Simulation summary

- fluorinated wurtzite ZnO(10-10), with 11.9 F per nm², surface Zn atom (bonded to 3 F and O, and to Cl of the adsorbate; 1.4 Å below the adsorbate-free surface's top heavy atom; Zn-F 1.94 to 2.03 Å, Zn-O 2.09 Å, Zn-adsorbate Cl 2.45 Å) beside reacted HfCl4 (split into Cl3Hf (on F, O and Zn) and Cl (on Zn)), adsorbed at a surface density of 0.75 × 10¹⁴ per cm²: HSE06 ΔSCF on r²SCAN+rVV10 geometries (remark: its lab check passed, but had no case like this; the surface is metastable, as it has a lower form; other products may be lower) core-level Zn 2p3/2 binding-energy shift (relative to the substrate's own line) 0.44 eV
- bare amorphous InGaZnO4, surface Zn atom (bonded to 3 O, and to Cl of the adsorbate; 1.7 Å below the adsorbate-free surface's top heavy atom) beside intact adsorbed HfCl4, coverage 0.86 per nm²: r²SCAN ΔSCF on r²SCAN+rVV10 geometries (remark: its lab check passed, but had no case like this; one small patch, and a learned potential made the glass) core-level Zn 2p3/2 binding-energy shift (relative to the substrate's own line) 0.59 eV, initial-state part of the Zn 2p3/2 shift (relative to the substrate's own line) 0.60 eV, final-state (screening) part of the Zn 2p3/2 shift (relative to the substrate's own line) -0.01 eV